Calculated properties

compound & space group & system & functional & remark & isotropic ¹⁷O hyperfine coupling a [MHz] & axial ¹⁷O hyperfine coupling b (A∥ = a + 2b) [MHz] & quadrupole coupling eQVzz/h of ¹⁷O [MHz] & net spin on the atom (in its Voronoi cell) [electrons] \\
\hline
alpha-quartz SiO2 & P3221, No. 154 & Au_i, charge 0, spin 1/2, about C1 symmetry, nucleus: O with 2 Si at 1.62 to 1.63 Å, 2.65 Å from the atom with the most spin & PBEsol on HSE06 geometries & this charge is never the stable one & -18.8 & -2.51 & -5.25 & 0.024 \\